tetragonal WSi₂ in #139, Si-site S at a (110) planar stacking fault (SF), one half-crystal displaced by 1/4[11̄1] relative to the other; r2SCAN; sulfur Bader net charge at the nearest site to the fault plane: -0.90 e; shortest interatomic distance from S at the site adjacent to the fault plane (closest site): 2.507 angstrom; net atomic charge of S from Bader analysis, far from the fault: -0.89 e; nearest-neighbor distance of S far from the fault: 2.58 angstrom; relaxation volume at a bulk-like site far from the fault plane: 1.3 Å3
CH₃CCC(CH₃)O adsorbed on CoSi₂(110) exposing both Co and Si atoms; RPBE//rev-vdW-DF2 (remark: the same calculation in rev-vdW-DF2 missed its lab check on binding energies); free energy of adsorption with harmonic vibrational contributions at 200 °C and 10 Pa: -0.20 eV; free energy of adsorption with harmonic vibrational contributions at 300 °C and 10 Pa: 0.13 eV; free energy of adsorption with harmonic vibrational contributions at 400 °C and 10 Pa: 0.45 eV
glassy ZrSiO₄, reaction Zr-O + H2O → Zr-OH + H-O of one molecule with one Zr-O bond, one bond selected for low product energy, r = 2.02 Å, CN(attacked Zr) = 6 O, CN(leaving O) = 3 Zr, angles to the bond at the leaving atom 92° and 159°; transition-state theory on r²SCAN+rVV10 (remark: not checked against measurements; a learned potential made the glass; other bonds change too; may be several orders of magnitude too high; the search is unsure in glasses with a metal; includes the molecule's move from another atom, where it may react more easily; rough, as the saddle's unstable mode wasn't resolved; the attacked bond doesn't fully break; a higher saddle may lie on the way; no tunnelling or back reaction); base-10 logarithm of the unimolecular rate constant in s⁻¹ for reaction of the pre-reactive complex at 25 °C: -18.4
InGaZnO4 in P2/m, Ga on Zn's site next to N on O's site, Ga and Zn ordered in rows, charge +1, spin 1/2, on the O site with 2 Ga and 2 Zn at a mean 2.03 Å, about Cs symmetry, nucleus: O with 1 Ga at 1.91 Å and 3 In at 2.20 to 2.21 Å, 2.8 Å from the atom with the most spin; r²SCAN on HSE06 geometries (remark: in a test radical the isotropic part was over 25% off the all-electron value); ¹⁷O Fermi contact term: -6.72 MHz; b(¹⁷O) in A∥ = a + 2b: -5.61 MHz
a-In-Ga-O (cation ratio In:Ga = 3:1), O atom (bonded to 4 In; 2.58 Å from the defect) at interstitial H (charge +1; as a hydroxyl; nearest metals Ga at 2.4 Å, In at 2.5 Å, Ga at 2.5 Å, In at 2.5 Å and In at 2.6 Å); LAK on r²SCAN geometries (remark: such values missed their lab check; a learned potential made the glass; the structure isn't a minimum in HSE06); ¹⁷O C_Q: -2.47 MHz
free-standing (111) slab of polar orthorhombic (Pca21) ZrO₂ with 5 cation layers, polar axis [001], adsorbed species: OH⁻ (positive face) and H⁺ (negative face), 1 each per 46 Å²; r²SCAN+rVV10 (remark: not checked against measurements); cation interlayer distance d_1,2, counted from the positive polar face: 2.976 angstrom; cation interlayer distance d_2,3, counted from the positive polar face: 2.959 angstrom; cation interlayer distance d_3,4, counted from the positive polar face: 2.969 angstrom; cation interlayer distance d_4,5, counted from the positive polar face: 2.954 angstrom
the gas-phase reaction Si(CH3)3(OCH3) + Si(NH2)4 → Si(CH3)3(NH2) + Si(NH2)3(OCH3), second reactant: a molecular model of an amino group; surface modeled: silicon nitride; PBE0-D3(BJ)//ωB97X-D3(BJ) (remark: not checked against measurements; part of the path wasn't followed, so the barrier may be higher); enthalpy of the singlet transition state relative to the separated reactants at 298 K: 77.7 kJ/mol
gaseous BH(AsH3), name: (arsine)hydridoboron; B2GP-PLYP-D3(BJ)//ωB97X-D3(BJ) (remark: not checked against measurements; a ground state's spin is unsure; a species has a lower, rearranged form; the neutral has a lower form); vertical ionization energy: 6.93 eV; adiabatic ionization energy (rearranged cation): 6.22 eV; adiabatic EA (anion rearranges during geometry optimization): 3.74 eV
exchange reaction RuCl₄(g) + BH₃(g) → RuHCl₃(g) + BH₂Cl(g); CCSD(T)//ωB97X-D3(BJ) (remark: not checked against measurements; a ground state's spin is unsure; its basis overbinds saddles with such heavy atoms, so the barrier is probably too low); 298 K enthalpy of the transition structure for elementary step 2 of 2 on the singlet PES relative to infinitely separated reactants: -104.8 kJ/mol
clean α-Al₂O₃(0001) slab, surface Al atom (bonded to 3 O, and to C of the adsorbate; 0.5 Å above the adsorbate-free surface's top heavy atom; one of 2 alike) beside reacted InMe3 (split into CH3In (on O) and 2 × CH3 (on Al)), adsorption density 0.73 nm⁻²; r²SCAN ΔSCF on r²SCAN+rVV10 geometries (remark: its lab check passed, but had no case like this; other products may be lower); Al 2p3/2 relative binding energy (substrate line set to zero): -0.95 eV; initial-state component of the Al 2p3/2 binding energy shift with respect to the substrate line: -1.17 eV; core-hole screening contribution to the Al 2p3/2 BE shift relative to the substrate signal: 0.22 eV
ferroelectric t-BaTiO₃(001) (P4mm) between (001)-oriented gold plates with no voltage across them, 17 cation planes thick, ending in TiO2, fcc Au strained to fit the film, abrupt single-domain model, at the interface that the polarization points toward; r²SCAN+rVV10 (remark: not checked against measurements); N_contacts/A for Ti(film)–Au(electrode): 25.4 per nm²; d_min(Ti_film–Au_electrode): 3.22 angstrom; average length of interfacial contacts between Ti atoms of the film and Au atoms of the electrode: 3.22 angstrom
originally pristine α-quartz SiO₂(0001) siloxane surface that has adsorbed 3.5 HF per square nanometer, cell area 1.44 nm²; r²SCAN+rVV10 (remark: a rebuilt layer, which a real surface needn't reach); broken backbonds per supercell: 22
β-Si₃N₄(0001) covered with NH₂ (6.0 nm⁻²) and NH (6.0 nm⁻²), band of the antisymmetric N-H stretch of hydrogen-bonded NH2 bonded to Si (the higher in wavenumber of 2 such; one mode per cell) at the reacting site after the step N-MoF5* + NH3 → N-MoF4(NH2)* + HF (earlier: MoF6 binds at N-H and loses F as HF; one surface proton had also moved), simulation cell of 1.5 nm²; PBEsol (remark: such values missed their lab check in r2SCAN+rVV10; the product may have lower forms); harmonic frequency: 3547 cm^-1
gaseous NFCl2, name: dichlorofluoroamine; CCSD(T)//ωB97X-D3(BJ); vertical ionization energy: 11.20 eV
Ce-substituted anatase TiO₂ (1 Ce on Ti sites per 16 formula units), stress-free, space group C2, the ideal anatase cell's axes a ≤ b, single domain at 0 K and fixed strain; PBEsol (remark: the same calculation in r2SCAN+rVV10 missed its lab check; seems to include a switch that may be irreversible; the cell is polar, so this may be a frozen ferroelectric's response); differential permittivity along b averaged over fields from −1 to +1 MV/cm: 86.6; b-axis induced polarization at E = 1 MV/cm (stiffer bias polarity): 6.04 μC cm⁻²; ESD at 1 MV/cm along b (stiffer bias polarity): 2.94 J/cm³; electric-field-induced polarisation under 1 MV/cm in the more polarisable sense of the b axis: 9.11 μC cm⁻²; energy stored per unit volume in a 1 MV/cm field along the softer of the ±b directions: 3.15 J/cm³
hexagonal Ti in #194, bound vacancy–carbon pair, C in 6-fold Ti coordination; r2SCAN (remark: rough, from a coarse k-mesh); defect relaxation volume: 3.0 Å3
the gas-phase dissociation TiF4(AsH3) → TiF4 + AsH3; ωB97M-V//ωB97X-D3(BJ) (remark: not checked against measurements); bond dissociation energy (BDE) at 0 K: 0.11 eV
gas-phase DEA channel Ge(NH₂)₄ + e⁻ → Ge(NH₂)₃⁻ + NH₂; ωB97M-V//ωB97X-D3(BJ) (remark: not checked against measurements); thermodynamic energy threshold E_thr at 0 K: 2.23 eV
Σ51 (551)[1-10] symmetric tilt grain boundary in rock-salt TiC; r2SCAN; minimum C-C distance: 1.33 angstrom; min. C-Ti interatomic distance, d_min: 2.00 angstrom; minimum Ti-Ti distance: 2.75 angstrom
InP, Hᵢ–V_P, q = 0; r2SCAN (remark: such values missed their lab check, which had only other elements; one k-point can split like atoms by about 0.3 eV); In 3d binding energy shift from the defect-free crystal in the initial-state approximation, for one atom 2.2 Å from the defect centre (lower value of 2 site types at this distance): 0.39 eV; initial-state chemical shift of the indium 3d binding energy, referenced to the perfect lattice, for the atom with the higher value of 2 distinct kinds lying 2.2 Å from the centre of the defect: 0.46 eV; ΔE_B(In 3d) relative to the perfect crystal (initial state, mean of 2 atoms 2.7 Å from the defect centre): 0.21 eV; ΔE_B(P 2p) relative to the perfect crystal (initial state, mean of 4 atoms 3.8 Å from the defect centre): 0.04 eV; ΔE_B(P 2p) relative to the perfect crystal (initial state, mean of 2 atoms 3.9 Å from the defect centre): 0.11 eV; ΔE_B(P 2p) relative to the perfect crystal (initial state, mean of 2 atoms 4.0 Å from the defect centre): 0.17 eV
Zn–Cl bond cleavage in adsorbed ZnCl on Co(0001), leaving Zn* and Cl*; r²SCAN+rVV10//rev-vdW-DF2 (remark: this method puts whole depositions too far uphill); surface reaction energy ΔE, each adsorbate in its own cell: -0.31 eV
gaseous TiF4(OH2), name: aquatetrafluorotitanium; ωB97X-D3(BJ); distance from the Ti centre to the nearest ligand F atom: 1.751 angstrom; longest center-to-ligand Ti–F distance: 1.771 angstrom; titanium–oxygen distance: 2.307 angstrom; smallest ∠(F–Ti–F): 99 °; largest ∠F–Ti–F: 119 °; smallest F–Ti–O bond angle: 78 °
cubic Si in #227, C substituting for Si at an extrinsic stacking fault (ESF) on (111), q = 0; PBEsol on rescaled r²SCAN geometries (VASP) (remark: not checked against measurements); E_seg at the site nearest the fault plane, negative for binding: 0.019 eV; segregation energy at the lowest-energy site near the fault (negative = bound): 0.000 eV
gas-phase dissociative ionization e⁻ + Si(NEt2) → Si⁺ + NEt2 + 2 e⁻; ωB97M-V//ωB97X-D3(BJ) (remark: not checked against measurements); thermodynamic energy threshold E_thr at 0 K: 11.77 eV